Q: What does r2SCAN+U give for Ba₂Co(OH)₆ in No. 14?
A: The 46 component of the elastic stiffness tensor in Voigt notation is 2.0 GPa.

Q: What does r²SCAN give for K₂Ni₃S₄ in No. 70?
A: The 11 component of the elastic stiffness tensor in Voigt notation is 75.2 GPa, the 12 component of the elastic stiffness tensor in Voigt notation is 46.7 GPa, the 13 component of the elastic stiffness tensor in Voigt notation is 13.6 GPa, the 22 component of the elastic stiffness tensor in Voigt notation is 73.2 GPa, the 23 component of the elastic stiffness tensor in Voigt notation is 11.9 GPa and the 33 component of the elastic stiffness tensor in Voigt notation is 31.5 GPa.

Q: What does r2SCAN+rVV10 give for Rb2AgAu3I8 in C2/c?
A: The 46 component of the elastic stiffness tensor in Voigt notation is -2.3 GPa.

Q: What does r²SCAN give for La₄Rh₄O₁₁ in No. 6?
A: The 11 component of the elastic stiffness tensor in Voigt notation is 239 GPa, the 12 component of the elastic stiffness tensor in Voigt notation is 117 GPa, the 13 component of the elastic stiffness tensor in Voigt notation is 178 GPa, the 22 component of the elastic stiffness tensor in Voigt notation is 271 GPa, the 23 component of the elastic stiffness tensor in Voigt notation is 104 GPa and the 33 component of the elastic stiffness tensor in Voigt notation is 238 GPa.

Task: estimate the r2SCAN+rVV10 result for BaCaAs₂ in No. 187.
Answer: 11 component of the elastic stiffness tensor in Voigt notation 77.6 GPa, 12 component of the elastic stiffness tensor in Voigt notation 33.9 GPa, 13 component of the elastic stiffness tensor in Voigt notation 22.9 GPa, 33 component of the elastic stiffness tensor in Voigt notation 82.7 GPa and 44 component of the elastic stiffness tensor in Voigt notation 29.2 GPa

Q: What does r²SCAN give for AgMg(SeO₃)₂ in No. 12?
A: The 46 component of the elastic stiffness tensor in Voigt notation is 11.8 GPa.

Task: estimate the r²SCAN result for YAgHfS₄ in No. 74.
Answer: 44 component of the elastic stiffness tensor in Voigt notation 31.9 GPa, 55 component of the elastic stiffness tensor in Voigt notation 34.8 GPa and 66 component of the elastic stiffness tensor in Voigt notation 17.1 GPa

Task: estimate the r2SCAN+rVV10 result for CaFe(NO)(CN)₅·4H₂O in No. 2.
Answer: 24 component of the elastic stiffness tensor in Voigt notation -0.2 GPa, 25 component of the elastic stiffness tensor in Voigt notation -1.6 GPa, 26 component of the elastic stiffness tensor in Voigt notation -5.2 GPa, 34 component of the elastic stiffness tensor in Voigt notation 0.7 GPa, 35 component of the elastic stiffness tensor in Voigt notation 0.1 GPa and 36 component of the elastic stiffness tensor in Voigt notation -0.7 GPa

Q: What does r2SCAN+rVV10 give for MnSnSe₃ in No. 11?
A: The 44 component of the elastic stiffness tensor in Voigt notation is 6.7 GPa, the 55 component of the elastic stiffness tensor in Voigt notation is 11.0 GPa, the 66 component of the elastic stiffness tensor in Voigt notation is 33.3 GPa, the 15 component of the elastic stiffness tensor in Voigt notation is 3.1 GPa, the 25 component of the elastic stiffness tensor in Voigt notation is -3.4 GPa and the 35 component of the elastic stiffness tensor in Voigt notation is 0.6 GPa.

Task: estimate the r²SCAN result for BaLaCuRuO6 in P1.
Answer: 44 component of the elastic stiffness tensor in Voigt notation 60.5 GPa, 55 component of the elastic stiffness tensor in Voigt notation 48.0 GPa, 66 component of the elastic stiffness tensor in Voigt notation 61.3 GPa, 14 component of the elastic stiffness tensor in Voigt notation -0.1 GPa, 15 component of the elastic stiffness tensor in Voigt notation -15.2 GPa and 16 component of the elastic stiffness tensor in Voigt notation 0.0 GPa

Q: What does r²SCAN give for Hf₃TiC₂Se₂ in No. 156?
A: The 11 component of the elastic stiffness tensor in Voigt notation is 310 GPa, the 12 component of the elastic stiffness tensor in Voigt notation is 87.2 GPa, the 13 component of the elastic stiffness tensor in Voigt notation is 95.1 GPa, the 33 component of the elastic stiffness tensor in Voigt notation is 328 GPa, the 44 component of the elastic stiffness tensor in Voigt notation is 135 GPa and the 14 component of the elastic stiffness tensor in Voigt notation is 4.4 GPa.

Task: estimate the r²SCAN result for Au₆Zn₂Al in No. 12.
Answer: 11 component of the elastic stiffness tensor in Voigt notation 158 GPa, 12 component of the elastic stiffness tensor in Voigt notation 97.2 GPa, 13 component of the elastic stiffness tensor in Voigt notation 103 GPa, 22 component of the elastic stiffness tensor in Voigt notation 170 GPa, 23 component of the elastic stiffness tensor in Voigt notation 133 GPa and 33 component of the elastic stiffness tensor in Voigt notation 166 GPa